DFT results

| formula | symmetry | theory | V/N [Å³/atom] |
|---|---|---|---|
| BaSr2Fe2PbO9 | P-3m1 | SevenNet-l3i5 (machine-learned potential) | 13.5 |
| NiNbSi | P4/nmm, no. 129 | GGA-PBEsol | 13.3 |